Computed values

## hydroxylated α-cristobalite SiO2(101) surface (4.9 ≡Si–OH per nm²) with HF added at 2.5 per nm², one impact of a neutral 25 eV Ar atom, impacting along the normal, with in-plane distances of 1.30 Å from O (1.1 Å below the surface top) and 0.26 Å from Si (2.1 Å below the surface top), at 0 K
r2SCAN molecular dynamics results
remark: one trajectory, not a mean
maximum O recoil energy in the slab: 4.36 eV
maximum H recoil energy in the slab: 0.18 eV
maximum F recoil energy in the slab: 0.76 eV